theta-Al2O3, aluminum vacancy, on the Al site with 4 O neighbours at a mean 1.77 Å, net spin 1 μB at charge -2 and 0 μB at charge -3
functional: DFT-r2SCAN
remark: an unsure charge correction; such barriers missed their lab check, and real ones can be far lower
classical barrier for electron capture at charge state -2 (configuration-coordinate diagram): 1.24 eV
electron capture barrier from Marcus theory (initial charge state -2): 1.76 eV
nonradiative hole capture barrier in the Marcus approximation, charge state -3 before capture: 0.04 eV

m-HfO2, complex formed by a barium dopant on a hafnium site and a tantalum dopant on a hafnium site, net spin 1 μB at charge +2 and 0 μB at charge +1
functional: DFT-HSE06
remark: the host also self-traps holes; from an extrapolated curve; such barriers missed their lab check, and real ones can be far lower
classical hole capture barrier at charge +1 from the configuration coordinate diagram: 0.08 eV
nonradiative hole capture barrier in the Marcus approximation, charge state +1 before capture: 0.11 eV

zinc-blende SiGe, silver dopant on a silicon site, an ordered alloy, net spin 1 μB at charge 0 and 2 μB at charge -1
functional: DFT-r2SCAN
remark: the spin is unsure; the carrier changes its orbital on the way; from an extrapolated curve; such barriers missed their lab check, and real ones can be far lower
classical hole capture barrier at charge -1 from the configuration coordinate diagram: 0.40 eV

anatase TiO2, nitrogen dopant on an oxygen site, net spin 0 μB at charge +1 and 1 μB at charge 0, in a metastable form at charge +1
functional: HISS
remark: one charge is never the lowest (negative U); a lower electronic state was found; the host also self-traps holes; such barriers missed their lab check, and real ones can be far lower
classical hole capture barrier at charge 0 from the configuration coordinate diagram: 0.00 eV
nonradiative hole capture barrier in the Marcus approximation, charge state 0 before capture: 0.00 eV

beta-SiC, gold dopant on a silicon site, net spin 1 μB at charge +2 and 2 μB at charge +1
functional: DFT-HSE06
remark: such barriers missed their lab check, and real ones can be far lower
classical hole capture barrier at charge +1 from the configuration coordinate diagram: 0.01 eV
nonradiative hole capture barrier in the Marcus approximation, charge state +1 before capture: 0.02 eV

diamond cubic Si in Fd-3m, Bi on Si's site next to interstitial F, net spin 0 μB at charge +2 and 1 μB at charge +1
functional: DFT-r2SCAN
remark: one charge is never the lowest (negative U); the pair isn't bound at some charges; such barriers missed their lab check, and real ones can be far lower
classical hole capture barrier at charge +1 from the configuration coordinate diagram: 0.36 eV

HfZrO4 in Pc, no. 7, germanium dopant on a hafnium site, net spin 1 μB at charge -1 and 0 μB at charge -2
functional: HISS
remark: one charge is never the lowest (negative U); such barriers missed their lab check, and real ones can be far lower
classical barrier for electron capture at charge state -1 (configuration-coordinate diagram): 0.16 eV
electron capture barrier from Marcus theory (initial charge state -1): 0.12 eV

cubic diamond (C), interstitial carbon, net spin 1 μB at charge -1 and 0 μB at charge -2, in a metastable form at charge -2
functional: DFT-HSE06
remark: one charge would lose its carrier to a band; from an extrapolated curve; such barriers missed their lab check, and real ones can be far lower
classical barrier for electron capture at charge state -1 (configuration-coordinate diagram): 0.12 eV

beta-Ga2O3 in C2/m, no. 12, complex formed by a nitrogen dopant on an oxygen site and an oxygen vacancy, on the O site with 4 Ga neighbours at a mean 2.01 Å and the O site with 3 Ga neighbours at a mean 1.87 Å, net spin 0 μB at charge +3 and 1 μB at charge +2
functional: DFT-HSE06
remark: a lower electronic state was found; the pair isn't bound at some charges; from an extrapolated curve; such barriers missed their lab check, and real ones can be far lower
classical barrier for electron capture at charge state +3 (configuration-coordinate diagram): 0.04 eV
electron capture barrier from Marcus theory (initial charge state +3): 0.00 eV

monoclinic ZrO2 in P21/c, vanadium (V, which isn't a vacancy) on Zr's site, net spin 1 μB at charge 0 and 2 μB at charge -1
functional: DFT-r2SCAN
remark: such barriers missed their lab check, and real ones can be far lower
classical barrier for electron capture at charge state 0 (configuration-coordinate diagram): 0.25 eV
electron capture barrier from Marcus theory (initial charge state 0): 0.28 eV

wurtzite GaN in P63mc, Ca on Ga's site next to Cd on Ga's site, net spin 0 μB at charge 0 and 1 μB at charge -1
functional: DFT-HSE06
remark: the spin is unsure; may be a broken-symmetry spin state; from an extrapolated curve; such barriers missed their lab check, and real ones can be far lower
classical hole capture barrier at charge -1 from the configuration coordinate diagram: 0.01 eV
nonradiative hole capture barrier in the Marcus approximation, charge state -1 before capture: 0.01 eV

beta-Si3N4 in P63/m, O on N's site next to a vacancy of N, on the N site with 3 Si neighbours at a mean 1.73 Å and the N site with 3 Si neighbours at a mean 1.74 Å, net spin 0 μB at charge +2 and 1 μB at charge +1, in a metastable form at charge +2
functional: DFT-HSE06
remark: one charge is never the lowest (negative U); the pair isn't bound at some charges; from an extrapolated curve; such barriers missed their lab check, and real ones can be far lower
classical barrier for electron capture at charge state +2 (configuration-coordinate diagram): 1.75 eV

bixbyite In2O3, nitrogen dopant on an oxygen site, net spin 1 μB at charge 0 and 0 μB at charge -1
functional: HISS
remark: the host also self-traps holes; such barriers missed their lab check, and real ones can be far lower
classical hole capture barrier at charge -1 from the configuration coordinate diagram: 0.80 eV
nonradiative hole capture barrier in the Marcus approximation, charge state -1 before capture: 0.36 eV